DFT results

formula & symmetry & method & result & experiment \\
\hline
tetragonal TiPt5P & P4/mmm & PBEsol & density of states within about 0.2 eV of the Fermi level 0.610 states/eV per atom & - \\
hexagonal Ag3In2Ge & P6/mmm & HSE06 & density of states within about 0.2 eV of the Fermi level 0.375 states/eV per atom & - \\
orthorhombic BaSr2SiO5 & Fmmm & r2SCAN & mean distance from Sr to its 8 nearest neighbours 2.792 Å & - \\
triclinic CsGaGeSeS3 & P1 & r2SCAN & density 3.571 g/cm³; mean distance to the nearest neighbour 2.432 Å; lattice constant a 6.249 Å; lattice constant b 6.389 Å; lattice constant c 6.868 Å; mean distance from the Cs site to its 4 nearest neighbours 3.468 Å & - \\
orthorhombic TaVB4 & Immm & r2SCAN+SOC & formation energy -0.7 eV/atom & - \\
TaAl3 & P4/mmm & PET-OMAD-S (machine-learned potential) & shear modulus (Hill average) 38.46 GPa; Young's modulus (Hill average) 103.1 GPa; elastic constant C11 239.2 GPa; elastic constant C12 72.01 GPa; elastic constant C13 26.69 GPa; elastic constant C33 241.0 GPa & - \\
La3FeSb & P4mm & r2SCAN-L & density of states within about 0.2 eV of the Fermi level 0.825 states/eV per atom & - \\
rock-salt lanthanum monosulfide & Fm-3m & r2SCAN & lattice constant a 5.889 Å; density 5.559 g/cm³; mean distance to the nearest neighbour 2.945 Å; mean distance from La to its 6 nearest neighbours 2.945 Å & a = 5.854 Å (cubic), density = 5.61 g/cm³ (x-ray) \\
hexagonal Cd2CoSn & P63/mmc & mTASK & density of states within about 0.2 eV of the Fermi level 0.320 states/eV per atom & - \\
K2NaBi & F-43m & PBEsol & shear modulus (Hill average) 7.34 GPa; Young's modulus (Hill average) 18.95 GPa; elastic constant C11 21.24 GPa; elastic constant C12 11.99 GPa; elastic constant C44 10.02 GPa; Poisson's ratio (Hill average) 0.290 & - \\
orthorhombic Zn2AsN3 & Cmc21 & vdW-DF3-opt1 & formation energy -0.1 eV/atom & - \\
orthorhombic SrMg2Si2O7 & Imm2 & DD-RSH-CAM & computed band gap 7.8 eV & - \\